Simulation summary

compound  symmetry  case  method  result
L12 AuAg3  Pm-3m  -  MACE-MPA-0 (machine-learned potential)  wavenumber of the lowest-lying optical phonon at the Brillouin zone centre (negative if imaginary) 87.21 cm⁻¹
WMo3O12  Pm  -2.4% biaxial strain in the (001) plane  rVV10  wavenumber of the lowest-lying optical phonon at the Brillouin zone centre (negative if imaginary) 42.01 cm⁻¹
trigonal HgCd$_2$STe$_2$  P3m1  -  Stillinger-Weber (force field)  wavenumber of the lowest-lying optical phonon at the Brillouin zone centre (negative if imaginary) 39.65 cm⁻¹
orthorhombic La$_3$Pb$_7$  Cmmm  -  PET-MAD-S 1.6 (machine-learned potential)  wavenumber of the lowest-lying optical phonon at the Brillouin zone centre (negative if imaginary) 25.51 cm⁻¹
trigonal GaAlN$_2$  P3m1  +3% biaxial strain in (0001), no Poisson relaxation  PET-MAD-S 1.6 (machine-learned potential)  wavenumber of the lowest-lying optical phonon at the Brillouin zone centre (negative if imaginary) 194.9 cm⁻¹
rhombohedral FeAu$_4$  R-3m  -  EAM (force field)  wavenumber of the lowest-lying optical phonon at the Brillouin zone centre (negative if imaginary) 32.97 cm⁻¹
tetragonal CdCaO$_2$  P-4m2  -  GGA-PBEsol  wavenumber of the lowest-lying optical phonon at the Brillouin zone centre (negative if imaginary) 129.8 cm⁻¹
PtTe  -  sheet  GGA-PBEsol  wavenumber of the lowest-lying optical phonon at the Brillouin zone centre (negative if imaginary) 90.11 cm⁻¹
rhombohedral RhPt  R-3m  -0.8% equibiaxial strain in (0001)  GGA-PBEsol  wavenumber of the lowest-lying optical phonon at the Brillouin zone centre (negative if imaginary) 125.1 cm⁻¹
hexagonal Sn (tin)  P6$_3$/mmc  -  GGA-PBEsol  wavenumber of the lowest-lying optical phonon at the Brillouin zone centre (negative if imaginary) 26.56 cm⁻¹
MoNi2Al  Fm-3m  -  r²SCAN  wavenumber of the lowest-lying optical phonon at the Brillouin zone centre (negative if imaginary) 143.2 cm⁻¹
orthorhombic Mg$_2$Zn$_3$O$_5$  Imm2  -  rigid-ion Morse (force field)  wavenumber of the lowest-lying optical phonon at the Brillouin zone centre (negative if imaginary) 79.46 cm⁻¹
Zn2SSe  P-4m2  -1.5% biaxial strain in the (100) plane  GGA-PBEsol  wavenumber of the lowest-lying optical phonon at the Brillouin zone centre (negative if imaginary) 70.00 cm⁻¹; average high-frequency dielectric constant 6.705
rhombohedral Zr$_3$Te$_2$S  R32  -0.8% equibiaxial strain in (0001)  PET-OMat-S (machine-learned potential)  wavenumber of the lowest-lying optical phonon at the Brillouin zone centre (negative if imaginary) 110.2 cm⁻¹
orthorhombic SiGe  Pmma  external pressure of 6 GPa  GGA-PBEsol  wavenumber of the lowest-lying optical phonon at the Brillouin zone centre (negative if imaginary) 76.86 cm⁻¹
tetragonal HfGeSi$_2$O$_8$  I-4m2  -  SevenNet-0+D3(BJ) (machine-learned potential)  wavenumber of the lowest-lying optical phonon at the Brillouin zone centre (negative if imaginary) -111.4 cm⁻¹
CsKO  F-43m  -  DFT-LDA  wavenumber of the lowest-lying optical phonon at the Brillouin zone centre (negative if imaginary) 131.7 cm⁻¹; average high-frequency dielectric constant 4.072
orthorhombic ZrGeO$_4$ (zirconium germanate)  Pmn2$_1$  -  rigid-ion Morse (force field)  wavenumber of the lowest-lying optical phonon at the Brillouin zone centre (negative if imaginary) 95.44 cm⁻¹
orthorhombic SnHfSi$_2$O$_8$  Cmmm  -  GGA-PBE  wavenumber of the lowest-lying optical phonon at the Brillouin zone centre (negative if imaginary) 87.95 cm⁻¹
tetragonal Cd$_3$SnTe$_4$  P4/mmm  -  PET-OMAD-S (machine-learned potential)  wavenumber of the lowest-lying optical phonon at the Brillouin zone centre (negative if imaginary) 18.76 cm⁻¹
CuAu-ordered Ga$_2$SbAs  -  -  r²SCAN  wavenumber of the lowest-lying optical phonon at the Brillouin zone centre (negative if imaginary) 60.83 cm⁻¹
orthorhombic Ga$_3$AsSb$_2$  Imm2  ε = -2.4% along [100], all other strain components zero  GGA-PBE  wavenumber of the lowest-lying optical phonon at the Brillouin zone centre (negative if imaginary) 53.05 cm⁻¹
rhombohedral SrMgSe$_2$  R-3m  -1.5% equibiaxial strain in (0001)  PET-OMat-S+D3(BJ) (machine-learned potential)  wavenumber of the lowest-lying optical phonon at the Brillouin zone centre (negative if imaginary) 121.2 cm⁻¹
monoclinic TaNbN  Cm  -  PET-OMAD-S (machine-learned potential)  wavenumber of the lowest-lying optical phonon at the Brillouin zone centre (negative if imaginary) 109.2 cm⁻¹
SnSiO4  Cmmm  +2.4% biaxial strain in the (010) plane, other dimensions held  RPBE  wavenumber of the lowest-lying optical phonon at the Brillouin zone centre (negative if imaginary) 141.3 cm⁻¹
cubic RePdAgIn  F-43m  -  MACE-MPA-0 (machine-learned potential)  wavenumber of the lowest-lying optical phonon at the Brillouin zone centre (negative if imaginary) 79.31 cm⁻¹
L10 NiPt  P4/mmm  -  EAM (force field)  wavenumber of the lowest-lying optical phonon at the Brillouin zone centre (negative if imaginary) 166.7 cm⁻¹
monoclinic nickel diphosphide  C2/c  +1.6% equibiaxial strain in (100)  MACE-MPA-0+D3(BJ) (machine-learned potential)  wavenumber of the lowest-lying optical phonon at the Brillouin zone centre (negative if imaginary) 164.5 cm⁻¹
trigonal NaLi$_2$H$_3$  P-3m1  +1% uniaxial strain parallel to [11-20]  GGA-PBEsol  wavenumber of the lowest-lying optical phonon at the Brillouin zone centre (negative if imaginary) 158.0 cm⁻¹; average high-frequency dielectric constant 3.913
Ti2MoAl  Fm-3m  -  PET-OMAD-S (machine-learned potential)  wavenumber of the lowest-lying optical phonon at the Brillouin zone centre (negative if imaginary) 177.1 cm⁻¹
tetragonal WO$_3$ (tungsten trioxide)  P4/nmm  -0.8% equibiaxial strain in (001)  WC  wavenumber of the lowest-lying optical phonon at the Brillouin zone centre (negative if imaginary) -110.1 cm⁻¹
tetragonal Hf$_3$ZrO$_8$  P-42m  -  r²SCAN  wavenumber of the lowest-lying optical phonon at the Brillouin zone centre (negative if imaginary) 65.20 cm⁻¹; average high-frequency dielectric constant 4.816; long-wavelength refractive index n$_∞$ averaged over polarisation directions 2.195; birefringence (n$_e$ − n$_o$) -0.115